{"compound": "zincblende GaAs", "space_group": "F4̄3m", "system": "N substitutional on As, uncharged", "method": "hybrid DFT (HSE06)", "distance between N and its 4 nearest Ga neighbours [Å]": 2.08, "stretching force constant between nitrogen and each of its 4 nearest gallium atoms [eV/Å²]": 3.6}
{"compound": "beta-Ga₂O₃", "system": "N substitutional on O, 3-fold O site (2 tetrahedral Ga neighbors), q = 0, 1 unpaired e⁻", "method": "hybrid DFT (HSE06)", "distance between N and its 2 nearest Ga neighbours [Å]": 1.88, "stretching force constant between nitrogen and each of its 2 nearest gallium atoms [eV/Å²]": 13.4, "N–Ga distance (3rd nearest Ga atom) [Å]": 1.96, "N–Ga bond-stretching force constant k (3rd closest Ga atom) [eV/Å²]": 8.4}